DFT results

[r²SCAN] Zr2CSb (P63/mmc): temperature coefficient of resistivity at room temperature = 0.38 % per K, electrical resistivity at 77 K = 4.1 μΩ cm, lowest 8 nm nanowire resistivity among the three axes at room temperature = 38 μΩ cm, 300 K current-weighted mean free path of conduction electrons = 5.0 nm, Drude scattering time τ at room temperature = 7.6 fs, Wiedemann–Franz electronic thermal conductivity at room temperature = 27 W/mK
[r²SCAN] ZnCdSi2P4 (I-4): highest longitudinal piezoelectric constant e = 0.03 C/m², max. longitudinal piezo coefficient d = 0.2 pC/N, highest shear-mode piezoelectric charge coefficient = 1.2 pC/N, hydrostatic d coefficient magnitude = 0.0 pC/N, max. longitudinal piezo voltage constant g = 2.3 mV m/N, square of the maximum thickness-mode electromechanical coupling factor = 0.0 %